{"compound": "ordered HgSe0.75Te0.25", "space_group": "R3m", "method": "Stillinger-Weber (force field)", "elastic constant C44 [GPa]": 15.68, "Poisson's ratio (Hill average)": 0.344, "longitudinal speed of sound in a polycrystal [km/s]": 2.929, "transverse speed of sound in a polycrystal [km/s]": 1.430, "elastic Debye temperature [K]": 154.9}